Calculated properties

| formula | symmetry | system | functional | strain normal to the (0001) plane [%] |
|---|---|---|---|---|
| CaZrN2 | R-3m, #166 | (0001)-plane biaxial strain: +0.5% | r2SCAN | -0.208 |
| Cs3K2AgSb2 | R-3m, #166 | (0001)-plane biaxial strain: -4.5% | HSE06 | 1.593 |
| Mg2Hg2Se3Te | P3m1, #156 | (0001)-plane biaxial strain: +1% | r2SCAN | -0.825 |
| MnAl5 | P-62m, #189 | (0001)-plane biaxial strain: +1.5% | r2SCAN | -0.756 |
| AgCuAl2O4 | P-6m2, #187 | (0001)-plane biaxial strain: -0.5% | r2SCAN | 0.141 |
| Sc3Al2N5 | R-3m, #166 | (0001)-plane biaxial strain: +2% | HSE06 | -0.695 |
| In6NP2As3 | P3m1, #156 | (0001)-plane biaxial strain: +1% | r2SCAN | -0.580 |
| Ba2CaZn3O3S3 | R3 | -4.5% biaxial strain in the (0001) plane | r2SCAN | 4.228 |